Computed values

compound	symmetry	system	method	result
SrCaMgAs2	Cmc21	-	HSE06+SOC	undoped conductivity over relaxation time (900 K) 0.00042 ×10¹⁸ per Ω m s
AuP	Imma	-	r²SCAN	band edge's slope at 300 K (conduction edge at a fixed lattice) -0.15 meV/K; band edge's zero point shift (conduction edge at a fixed lattice) -15 meV; band edge's shift at 300 K (conduction edge at a fixed lattice) -50 meV
tetragonal Sr3AlO4F	I4/mcm	-	r²SCAN	rms displacement along one axis (O, 0 K) 6.3 pm; rms displacement along one axis (O, 300 K) 10.4 pm; rms displacement along one axis (F, 0 K) 6.6 pm; rms displacement along one axis (F, 300 K) 12.4 pm; rms displacement along one axis (Al, 0 K) 4.3 pm; rms displacement along one axis (Al, 300 K) 6.6 pm
monoclinic LaSiP3	P2_1/c	mobile holes (h⁺)	HSE06+SOC	highest power factor over relaxation time (300 K) 26 ×10¹⁰ W/(m K² s); highest power factor over relaxation time (600 K) 41 ×10¹⁰ W/(m K² s); highest power factor over relaxation time (900 K) 52 ×10¹⁰ W/(m K² s)